Calculated properties

H interstitial at the SiO2/Si0.75Ge0.25(110) interface (Si0.75Ge0.25 strained to Si), 0.2 Å into the Si0.75Ge0.25 from interface 1, bonded to 1 Si at charge +1, bonded to 1 Si at charge -1
functional: HISS
remark: one site in one model; one charge is only metastable; its rebonding leaves an atom further out short of a bond; the same calculation in HSE06 missed its lab check
ε(+1/0) − E_VBM, Si0.75Ge0.25: 1.20 eV

TiN (titanium nitride) (No. 225), ordered alloy with F substituting for 1 of 8 N atoms, neutral Ti8N7F cell of symmetry Fm-3m, in tension along [100], other stresses relaxed
functional: DFT (r2SCAN)
separation of the titanium–fluorine neighbours most extended by the load at 0% applied tensile strain: 2.289 Å
separation of the titanium–fluorine neighbours most extended by the load at 1% applied tensile strain: 2.323 Å
separation of the titanium–fluorine neighbours most extended by the load at 2.5% applied tensile strain: 2.375 Å
separation of the titanium–fluorine neighbours most extended by the load at 5% applied tensile strain: 2.465 Å
separation of the titanium–fluorine neighbours most extended by the load at 7.5% applied tensile strain: 2.550 Å
separation of the titanium–fluorine neighbours most extended by the load at 10% applied tensile strain: 2.636 Å

IrO(acac)* → IrO* + acac* on Ir(100), acac: acetylacetonate
functional: harmonic transition-state theory on r2SCAN+rVV10//rev-vdW-DF2
remark: the same calculation in rev-vdW-DF2 missed its lab check on barriers; the barrier may be too low, as DFT didn't follow the whole path
log10 of the forward rate coefficient in s⁻¹ at 200 °C: 1.9
log10 of the forward rate coefficient in s⁻¹ at 300 °C: 3.9
log10 of the forward rate coefficient in s⁻¹ at 400 °C: 5.3
log10 of the reverse reaction rate per site in s⁻¹ at unit coverages and 300 °C: -5.8

substitutional B on the Si site with added H near the HfO2/Si(001) interface, 0.0 Å into the amorphous HfO2 from interface 1, the upper (001) face of Si against HfO2
functional: hybrid DFT (HSE06)
remark: one site in one model; the passivant doesn't stay bonded at the defect; not checked against measurements
binding energy with respect to the hydrogen interstitial 7.9 Å deep in the silicon (positive when bound) for a Fermi level at the silicon conduction band edge: 1.44 eV

cassiterite (tin dioxide), carbon substitutional on oxygen (CO), net spin 1 μB at charge +5 and 0 μB at charge +4, in a metastable form at charge +4
functional: HISS
remark: it has rearranged away from the named sites; one charge is never the lowest (negative U); the same atoms are lower as another defect; an unsure charge correction; such values missed their lab check
Franck–Condon energy E_FC in final charge state +5, from the ground-state geometry of initial charge state +4: 1.22 eV
Huang–Rhys factor S for relaxation in charge state +5 from the geometry of charge state +4: 57
effective vibrational energy ħΩ of the charge +5 state along the +5/+4 configuration coordinate: 17 meV
Franck–Condon energy E_FC in final charge state +4, from the ground-state geometry of initial charge state +5: 0.87 eV
Huang–Rhys factor S for relaxation in charge state +4 from the geometry of charge state +5: 35
effective vibrational energy ħΩ of the charge +4 state along the +5/+4 configuration coordinate: 19 meV

a-In–Ga–Zn–O with cation ratio In:Ga:Zn = 1:4:1, O atom (bonded to 1 In and 2 Ga; 2.68 Å from the defect) at an O vacancy (charge 0; the missing O was bonded to 3 Ga; nearest metals Ga at 1.5 Å, Ga at 1.6 Å, Ga at 2.6 Å, Ga at 3.5 Å and Zn at 3.5 Å)
functional: DFT (r2SCAN)
remark: such values missed their lab check; a learned potential made the glass
nuclear quadrupole coupling constant C_Q of ¹⁷O: 4.35 MHz
quadrupolar asymmetry: 0.75

gas-phase ligand-exchange reaction Ti(CH3CH(CH3)O)4 + SiH2Cl2 → Ti(CH3CH(CH3)O)3Cl + SiH2ClOCH(CH3)2
functional: transition-state theory with Eckart tunneling on r2SCAN-D4//ωB97X-D3(BJ)
remark: not checked against measurements; overstated, as the saddle lies below the reactants
common logarithm of the high-pressure limiting rate coefficient in cm³ molecule⁻¹ s⁻¹ at 100 °C: -17.1
common logarithm of the high-pressure limiting rate coefficient in cm³ molecule⁻¹ s⁻¹ at 200 °C: -17.0
common logarithm of the high-pressure limiting rate coefficient in cm³ molecule⁻¹ s⁻¹ at 300 °C: -16.8
common logarithm of the high-pressure limiting rate coefficient in cm³ molecule⁻¹ s⁻¹ at 400 °C: -16.7

surface reaction AlI3* → AlI2* + I* on aluminum-terminated Al3Ti(110) precovered with 8.6 CH3/nm², 1.4 nm² cell
functional: harmonic transition-state theory on optB88-vdW//rev-vdW-DF2
remark: the same calculation in rev-vdW-DF2 missed its lab check on clean surfaces' barriers; the layer has a lower arrangement that the search missed; the layer is metastable; only an estimate, as no saddle converged; may be too fast, as any rise to the separated fragments isn't counted
log10 of the forward rate coefficient in s⁻¹ at 200 °C: -21.3
log10 of the forward rate coefficient in s⁻¹ at 300 °C: -15.4
log10 of the forward rate coefficient in s⁻¹ at 400 °C: -11.2
log₁₀ of the reaction probability per gas-surface collision at 300 °C, without blocking by the layer: -24.5

bixbyite In2O3 (Ia-3), Co on In's site, on the In site with 6 O neighbours at a mean 2.18 Å, net spin 3 μB at charge +1 and 4 μB at charge 0, in a metastable form at charge +1
functional: hybrid DFT (HSE06)
remark: such values missed their lab check
Franck–Condon energy E_FC in final charge state +1, from the ground-state geometry of initial charge state 0: 0.70 eV
Huang–Rhys factor S for relaxation in charge state +1 from the geometry of charge state 0: 18
effective vibrational energy ħΩ of the charge +1 state along the +1/0 configuration coordinate: 32 meV
Franck–Condon energy E_FC in final charge state 0, from the ground-state geometry of initial charge state +1: 1.10 eV
Huang–Rhys factor S for relaxation in charge state 0 from the geometry of charge state +1: 34
effective vibrational energy ħΩ of the charge 0 state along the +1/0 configuration coordinate: 29 meV

bare InP(110), surface In atom (bonded to 3 P, and to I of the adsorbate; 0.2 Å below the adsorbate-free surface's top heavy atom; one of 2 alike) beside reacted SiH2I2 (split into H2ISi (on In and P) and I (on In)), coverage 0.68 per nm²
functional: PBEsol ΔSCF on r2SCAN+rVV10 geometries
remark: its lab check passed, but had no case like this; other products may be lower
In 3d5/2 chemical shift referenced to the substrate's own In 3d5/2 line: 0.13 eV

gaseous Ge(OEt)2, name: diethoxogermanium
functional: binary-encounter-Bethe (BEB) theory on G0W0 levels//ωB97X-D3(BJ)
remark: this method missed its lab check
peak electron-impact total ionization cross section (TICS): 18.8 Å²

GeO2 layer on the (001) surface of germanium, Ge atom (bonded to 1 H at 1.66 Å and 4 Ge at 2.43 to 2.78 Å; bonded to the added H; 6.8 Å into the Ge from the interface) at interstitial H (charge -1; 7.8 Å into the Ge from the interface) in a stack
functional: r2SCAN ΔSCF on HSE06 geometries
remark: atoms' shifts narrowly missed their lab check; one small model of the interface
ΔE_B(Ge 2p) relative to the same atom in the defect-free system: -0.49 eV

amorphous SiO2 with 4.1 OH/nm², band of the O-H stretch of hydrogen-bonded OH bonded to Si (the lower in wavenumber of 2 such; one mode per cell) at the reacting site before the step O-H* + O-Hf(OH)3* → (O)2Hf(OH)2* + H2O (earlier: HfCl4 binds at O-H and loses Cl as HCl, then H2O replaces the grafted group's Cl with OH, releasing HCl (three times)), 1.5 nm² cell
functional: r2SCAN+rVV10
remark: one small patch, and a learned potential made the glass
average bond length for the stretching mode: 0.995 Å
longitudinal Cartesian force constant between the bonded atoms: 34.7 eV/Å²
H···O H-bond distance: 1.64 Å

h-boron nitride (No. 194), magnesium substitutional on boron (MgB), at the measured lattice, charge +1, spin 1, about C3v symmetry, nucleus: N with 3 B at 1.44 to 1.45 Å, 2.42 Å from the atom with the most spin, mean of 6 alike
functional: DD-PBE0 on HSE06 geometries
a_iso(¹⁴N): 3.47 MHz
¹⁴N dipolar HFCC A_dip (A∥ = A_iso + 2A_dip): 1.13 MHz
e²Qq/h (¹⁴N): 0.20 MHz
net unpaired spin inside the atomic Voronoi polyhedron: 0.036 electrons

m-zirconium dioxide, vacancy–hafnium complex (VO–HfZr), charge +2, on the O site with 3 Zr at 2.05 to 2.16 Å, atom: O with 3 Zr at 2.10 to 2.42 Å and 1 Hf at 2.13 Å, 2.1 Å from the defect
functional: PBEsol ΔSCF on r2SCAN geometries
remark: such values missed their lab check
O 1s core-level shift relative to the same site in the perfect crystal: 0.75 eV
O 1s BE shift referenced to the mean over O sites in the pristine host: 0.97 eV

a-GaZnO (Ga:Zn = 5:1), Ga atom (bonded to 4 O; 2.47 Å from the defect) at interstitial H (charge -1; as a hydroxyl; nearest metals Ga at 2.5 Å, Zn at 2.5 Å, Ga at 2.6 Å, Ga at 2.7 Å and Ga at 2.9 Å)
functional: DFT (r2SCAN)
remark: such values missed their lab check; a learned potential made the glass; metals trap two of the electrons
⁷¹Ga quadrupole coupling constant (C_Q): -24.9 MHz
quadrupolar asymmetry: 0.38

amorphous HfO2 with 6.7 OH/nm², band of the bend of OH bonded to two Hf (the 3rd highest in wavenumber of 5 such; one mode per cell) at the reacting site before the step O-H* + MoO2Cl2 → O-MoO2Cl* + HCl, 1.2 nm² cell
functional: r2SCAN+rVV10
remark: such values missed their lab check in r2SCAN+rVV10; one small patch, and a learned potential made the glass
vibrational frequency in the harmonic approximation: 759 cm⁻¹
harmonic wavenumber after deuteration (H → D): 617 cm⁻¹

cubic ZnS:Br (F-43m) with Br_S on 3.12% of S sites, 8.0×10²⁰ cm⁻³, periodic array of neutral dopants, at the undoped r2SCAN lattice, no spin-orbit coupling
functional: TASK on r2SCAN geometries
remark: the same calculation in HSE06 missed its lab check
calculated change in E_g with doping (host-like valence edge to host-like conduction edge): -0.055 eV

Cr at the bcc Mo Σ9 (221)[1-10] symmetric tilt GB, one solute atom per 0.89 nm²
functional: DFT-PBEsol
remark: the same calculation in r2SCAN missed its lab check
E_seg,min (from a bulk Mo substitutional site, negative if bound): -0.92 eV

amorphous Si3N4 with 4.3 NH2/nm² and 4.3 NH/nm², band of the symmetric N-H stretch of NH2 bonded to Si (the lower in wavenumber of 2 such; one mode per cell) at the reacting site after the step N-H* + SiMe3(NMe2) → N-SiMe3* + HNMe2, 1.2 nm² cell
functional: DFT-PBEsol
remark: such values missed their lab check in r2SCAN+rVV10; one small patch, and a learned potential made the glass; the product may have lower forms
vibrational frequency in the harmonic approximation: 3368 cm⁻¹

P on Ir's site in amorphous Ir45Ta55, mean over sites
functional: RPBE on r2SCAN geometries
remark: not checked against measurements; a learned potential made the glass; only 1 site gave a value; sites were chosen for an easy hop of the host's atom
E_b(solute–V_Ir), neighbouring pair, positive for attraction: 0.27 eV
vacancy-mediated migration barrier into an adjacent Ir vacancy: 0.11 eV

Ge(100)-(2×1), with one SH and one H on each dimer, and every SH on the same side of the row, band of the S-H stretch of SH bonded to Ge (mixed with the S-H stretch of weakly hydrogen-bonded SH bonded to Ge; 2 modes per cell) at the reacting site before the step S-H* + Hf(NMe2)4 → S-Hf(NMe2)3* + HNMe2, 1.3 nm² cell
functional: DFT-PBEsol
intensity-weighted band centre (harmonic): 2535 cm⁻¹

monoclinic gallium(III) oxide, zinc–iron complex (ZnGa–FeGa), charge -1, spin 5/2, on the Ga site with 4 O at a mean 1.84 Å and the Ga site with 6 O at a mean 2.00 Å, about C1 symmetry, nucleus: O with 3 Ga at 1.85 to 2.09 Å and 1 Fe at 2.15 Å, 2.15 Å from the atom with the most spin
functional: DD-PBE0 on HSE06 geometries
isotropic ¹⁷O hyperfine constant A_iso: -9.28 MHz
axial component of the ¹⁷O hyperfine tensor, (A∥ − A_iso)/2: -2.60 MHz
electric quadrupole interaction constant eQV_zz/h of O-17: -2.68 MHz
net unpaired spin inside the atomic Voronoi polyhedron: 0.065 electrons

thermal atomic layer deposition of W on W(110) using WBr5, HI and H2, pulsed in that order, doses: 10 Pa for 2 s then 100 Pa for 10 s then 100 Pa for 10 s, with 5 s purges
functional: a mean-field microkinetic model on r2SCAN+rVV10//rev-vdW-DF2 (worse than guessing on published processes)
remark: this model missed its lab check; depends on steps whose barriers are unknown; no growth of W; that may be false, as this functional puts deposition too far uphill; a gap in growth may be false, as a full layer can jam in the model
net W atom uptake per ALD cycle at 200 °C: 0.00 atoms/nm²

interstitial H near the Ge(001)/HfO2 interface, 5.3 Å into the Ge from interface 2, the lower (001) face of Ge against HfO2, bonded to 2 Ge at charge +1, bonded to 1 Ge at charge -1
functional: HISS
remark: one site in one model; shallow levels aren't counted; its depth differs with its charge
ground-state charge state in the p-type limit (E_F at the Ge VBM): 1 e
charge state of lowest formation energy at the Ge conduction band minimum: -1 e

Mg adatom defect in free-standing monolayer MoTe2 (2H phase)
functional: hybrid DFT (HSE06)
remark: such values missed their lab check
(+/0) thermodynamic transition level above the valence band edge: 0.61 eV
donor ionization energy (+/0): 0.96 eV
(+1/0) charge transition level relative to the vacuum level: -4.61 eV

a-In–Ga–Zn–O with cation ratio In:Ga:Zn = 3:2:1, O atom (neighbours Ga at 1.88 Å (which has 4 O), Ga at 2.01 Å (5 O), In at 2.13 Å (5 O), In at 2.45 Å (5 O); 3.39 Å from the defect) at an O vacancy (charge 0; the missing O was bonded to 1 In, 1 Ga and 2 Zn; nearest metals In at 1.7 Å, Zn at 1.9 Å, Zn at 2.2 Å, Ga at 2.6 Å and In at 3.6 Å)
functional: HSE06 ΔSCF on r2SCAN geometries
remark: not checked against measurements; a learned potential made the glass; includes a lasting rearrangement of the glass
O 1s core-level binding energy shift relative to the O average in the defect-free film: 0.85 eV

gas-phase dissociative electron attachment e⁻ + NiH(dmamp) → Ni(dmamp)⁻ + H, dmamp: 1-dimethylamino-2-methyl-2-propoxo
functional: PBE0-D3(BJ)//ωB97X-D3(BJ)
remark: not checked against measurements; a ground state's spin is unsure
0 K thermochemical threshold energy: 2.42 eV

supported Ag cluster (3 atoms) on clean TiO2(110) in the rutile structure, lowest flat-lying form
functional: r2SCAN+rVV10
remark: depends on the slab's thickness
minimum Ag–Ag distance within the cluster: 2.65 Å
min. distance to a surface oxygen atom: 2.35 Å
net atomic charge summed over the cluster, Bader method: 0.82 e
μ_spin(cluster), Hirshfeld: 0.0 μ_B
adhesion energy relative to the free cluster frozen in its supported geometry (positive = bound): 3.03 eV

bilayer of GaSe-type Ga2SeTe (Se-Ga-Ga-Te from the bottom) in AbbA AccA stacking, sites lettered from the bottom, anions in capitals
functional: HSE06-D3(BJ) on r2SCAN+rVV10 geometries
remark: not checked against measurements
electrostatic potential difference (vacuum above minus vacuum below): 692.7 mV

GaN (gallium nitride), gallium–boron complex (Ga(i)–B(Ga)), charge 0, spin 1/2, about Cs symmetry, nucleus: N with 1 B at 1.32 Å and 2 Ga at 1.88 Å, with the most spin
functional: hybrid DFT (HSE06)
a_iso(¹⁴N): 15.2 MHz
¹⁴N dipolar HFCC A_dip (A∥ = A_iso + 2A_dip): 17.5 MHz
net unpaired spin inside the atomic Voronoi polyhedron: 0.321 electrons
PAW-sphere s spin population of the atom: 0.009 electrons
net p-electron spin within the atom's projector augmented-wave sphere: 0.222 electrons

reaction of VCl4 with HCOOH to form V(HCOO)Cl3 and HCl in the gas phase
functional: collision-limit rate theory on PW6B95-D3(BJ)//ωB97X-D3(BJ)
remark: the same calculation in ωB97M-V missed its lab check on rates; no saddle was found, and the real rate may be far lower; a second search found a slower path, over a saddle
upper-bound log₁₀[k_∞(100 °C)/(cm³ molec⁻¹ s⁻¹)]: -13.1
upper-bound log₁₀[k_∞(200 °C)/(cm³ molec⁻¹ s⁻¹)]: -12.4
upper-bound log₁₀[k_∞(300 °C)/(cm³ molec⁻¹ s⁻¹)]: -11.9
upper-bound log₁₀[k_∞(400 °C)/(cm³ molec⁻¹ s⁻¹)]: -11.6